{"formula": "SnSi7C8", "sg": "R3m", "case": "N substituting for C (site 7 of 8), 4.17% N", "xc": "SCAN", "theoretical width of the largest electronic gap close to EF [eV]": 1.337, "theoretical HOMO-LUMO energy gap ΔEHL [eV]": 0.000}